Computed values

C10H8Br2Cl2N2Pd (space group P-1, triclinic), P = 2 GPa by r²SCAN+D3(BJ) => theoretical band gap 2.5 eV
Pb2OSe (space group P4/nmm, tetragonal) by HSE => theoretical band gap 1.5 eV
GaAs5 (space group Cc), at 2 GPa by optB88-vdW (remark: doubtful: the gap is so narrow that the bands may be crossed or inverted) => theoretical band gap 0.1 eV
LaPtAlO6 (space group P312), -1% biaxial strain in the (10-10) plane by r²SCAN => theoretical band gap 0.0 eV
MgZnIn2 (space group R-3m), on the lattice of AgZnIn2 by HSE => theoretical band gap 0.0 eV
FeN3O3Br (space group P6_3mc, hexagonal) by DD-r²SCANH => theoretical band gap 4.1 eV
C20H8N2S4 (space group P2_1, monoclinic), P = 4.5 GPa by HSE12 => theoretical band gap 2.3 eV
Mn2RuGa (space group P4/mmm, tetragonal) by WC (remark: not the ground state) => theoretical band gap 0.0 eV